Simulation summary

DFT-r2SCAN predicts that SrGa2As2 in P2/m, monoclinic has a ⟨V_Bader⟩(Sr) of 19.8 Å^3, a ⟨V_Bader⟩(Ga) of 18.8 Å^3 and a ⟨V_Bader⟩(As) of 32.3 Å^3.
DFT-r2SCAN predicts that PdCu2Ga8 in C2/m has a volume-normalised absorption cross-section of a small spherical particle in water over 400–700 nm of 8.1 μm²/μm³ and a volume-normalised absorption cross-section of a small spherical particle in water over 700–1350 nm of 1.8 μm²/μm³.
DFT-r2SCAN gives Ca8Rh2Au in Cm, monoclinic an avg. Bader charge (Ca) of 1.12 e, an avg. Bader charge (Rh) of -3.28 e and an avg. Bader charge (Au) of -2.44 e.
r2SCAN shifted to the HSE06 gap predicts that Mg2TiGeN4 in Pmn21, orthorhombic has a long-wavelength limit of the optical refractive index n_∞ of 2.25, an electronic part of the relative permittivity (ε_el) of 5.04, a real refractive index (589 nm) of 2.32, a long-wavelength birefringence of 0.080, a birefringence at a wavelength of 589 nm of 0.094 and an Abbe number V_d of 23.
DFT-r2SCAN predicts that Sc3MnPt4 in P4/mmm, tetragonal has a Mn spin moment magnitude (with SOC) of 4.18 μ_B.
r2SCAN+rVV10 shifted to the HSE06 gap predicts that YUS4 in C2/m, monoclinic has a refractive index at 589 nm in a direction 4° from the a axis of 2.40, a n (E ∥ b, λ = 589 nm) of 2.73 and a refractive index at 589 nm approximately along c* of 2.78.
DFT-r2SCAN predicts that FeNi5Al4 in P4/mmm, tetragonal has an average volume per atom of 11.7 Å^3/atom.
DFT-r2SCAN predicts that Sc3Ru3SiSb2 in P-62m has a CIELAB lightness L* of 75, a CIELAB a* (+ red, − green) of 2, a CIELAB b* (+ yellow, − blue) of 0.00 and a C* of 2.